Calculated properties

pristine GaAs (110) facet, Al atom (bonded to 3 C, and to As of the surface) of intact adsorbed AlMe3, coverage 0.74 per nm²
functional: r2SCAN ΔSCF on r2SCAN+rVV10 geometries
remark: its lab check passed, but had no case like this; its calibration, in a metal, may not carry over
Al 2p3/2 core ionization energy (relative to the vacuum level of the surface with no adsorbate, calibrated using one experimental peak): 78.17 eV

pristine Al(111), surface Al atom (bonded to 9 Al, and to Ta of the adsorbate; 0.1 Å below the adsorbate-free surface's top heavy atom; one of 2 alike) beside the adsorbed product of the step TaCl5 → TaCl4* + Cl*, coverage 0.91 per nm²
functional: PBEsol ΔSCF on r2SCAN+rVV10 geometries
remark: its lab check passed, but had no case like this; the product may have lower forms
Al 2p3/2 BE (vs. E_F, one-point calibration to experiment): 72.45 eV
Al 2p3/2 core-level shift with respect to the substrate line: -0.19 eV

bare, unpassivated (001) surface of the C54 polymorph of TiSi2, Al atom (in C2H6Al; bonded to 2 C, and to 2 Si and 2 Ti of the surface) of reacted AlHMe2 (split into C2H6Al (on Si and Ti) and H (on Si and Ti)), coverage 0.64 per nm²
functional: PBEsol ΔSCF on r2SCAN+rVV10 geometries
remark: its lab check passed, but had no case like this; the thin slab distorts; the surface is metastable, as it has a lower form; its calibration, in a metal, may not carry over; other products may be lower
Al 2p3/2 BE (vs. E_F, one-point calibration to experiment): 72.62 eV

amorphous HfO2 with a surface OH density of 6.7 nm⁻², Al atom (bonded to C and 2 Cl, and to 2 O of the surface) of intact adsorbed AlMeCl2, coverage 0.84 per nm²
functional: r2SCAN ΔSCF on r2SCAN+rVV10 geometries
remark: its lab check passed, but had no case like this; one small patch, and a learned potential made the glass; partly dissociated, with a bond stretched by over 18%; its calibration, in a metal, may not carry over
Al 2p3/2 core ionization energy (relative to the vacuum level of the surface with no adsorbate, calibrated using one experimental peak): 78.55 eV

bare (0001)-oriented β-Si3N4 surface, Al atom (bonded to 3 N of the surface) of reacted AlEt3 (split into Al (on N) and 3 × C2H5 (on Si)), coverage 0.67 per nm²
functional: r2SCAN ΔSCF on r2SCAN+rVV10 geometries
remark: its lab check passed, but had no case like this; the surface is metastable, as it has a lower form; its calibration, in a metal, may not carry over; other products may be lower
Al 2p3/2 core ionization energy (relative to the vacuum level of the surface with no adsorbate, calibrated using one experimental peak): 80.29 eV

pristine AlN (10-10) facet, surface Al atom (bonded to 3 N, and to N of the adsorbate; 0.2 Å above the adsorbate-free surface's top heavy atom) beside the adsorbed product of the step SiH3(NiPr2) → SiH3* + NiPr2*, coverage 1.08 per nm²
functional: r2SCAN ΔSCF on r2SCAN+rVV10 geometries
remark: its lab check passed, but had no case like this; its calibration, in a metal, may not carry over; the product may have lower forms
Al 2p3/2 core ionization energy (relative to the vacuum level of the surface with no adsorbate, calibrated using one experimental peak): 78.24 eV

hydroxylated α-Al2O3(0001), with 15.3 bridging OH per nm², surface Al atom (bonded to 5 O; 1.4 Å below the adsorbate-free surface's top heavy atom) beside the adsorbed product of the step O-H* + WCl5 → O-WCl4* + HCl, coverage 0.73 per nm²
functional: PBEsol ΔSCF on r2SCAN+rVV10 geometries
remark: its lab check passed, but had no case like this; its calibration, in a metal, may not carry over; the product may have lower forms
Al 2p3/2 core ionization energy (relative to the vacuum level of the surface with no adsorbate, calibrated using one experimental peak): 77.80 eV

pristine Co(0001), Al atom (in CH3Al; bonded to C, and to 3 Co of the surface) of reacted AlMeCl2 (split into CH3Al (on Co) and 2 × Cl (on Co)), coverage 1.19 per nm²
functional: PBEsol ΔSCF on r2SCAN+rVV10 geometries
remark: its lab check passed, but had no case like this; its calibration, in a metal, may not carry over; other products may be lower
Al 2p3/2 BE (vs. E_F, one-point calibration to experiment): 72.53 eV

OH-terminated α-cristobalite SiO2(101) bearing 4.9 single Si–OH groups per square nanometer, Al atom (in a molecule with no bond to the surface; bonded to 3 H and N) of intact adsorbed AlH3(NMe3), coverage 0.61 per nm²
functional: HSE06 ΔSCF on r2SCAN+rVV10 geometries
remark: its lab check passed, but had no case like this; its calibration, in a metal, may not carry over
Al 2p3/2 core ionization energy (relative to the vacuum level of the surface with no adsorbate, calibrated using one experimental peak): 79.26 eV

hydroxyl-terminated hexagonal La2O3(0001) with a surface OH density of 10.0 nm⁻², Al atom (in C4H10AlO; bonded to O and C, and to 2 O of the surface) of the adsorbed product of the step O-H* + AlMe2(OiPr) → O-AlMe(OiPr)* + CH4, coverage 0.83 per nm²
functional: PBEsol ΔSCF on r2SCAN+rVV10 geometries
remark: its lab check passed, but had no case like this; one of several forms of this termination; the surface is metastable, as it has a lower form; its calibration, in a metal, may not carry over; the product may have lower forms; a little less sure, as it converged slowly
Al 2p3/2 core ionization energy (relative to the vacuum level of the surface with no adsorbate, calibrated using one experimental peak): 76.67 eV

pristine Cu(111), Al atom (bonded to 3 Cl, and to 3 Cu of the surface) of intact adsorbed Al2Cl6, coverage 1.14 per nm²
functional: RPBE ΔSCF on r2SCAN+rVV10 geometries
remark: its lab check passed, but had no case like this; partly dissociated, with a bond stretched by over 18%; its calibration, in a metal, may not carry over; at best metastable, as a reacted form is lower
Al 2p3/2 BE (vs. E_F, one-point calibration to experiment): 74.02 eV